First-principles data

Within PET-OMat-S (machine-learned potential), Zr4Mo5Fe3 (C2/m) is found to have a lowest zone-centre optic mode frequency (negative when imaginary) of 81.42 cm⁻¹.